r2SCAN+rVV10 run on Sr₂SeI₂ (No. 164) finished: hole mass (harmonic mean over directions) = 0.696 m_e, median energy of the optical transitions = 7.015 eV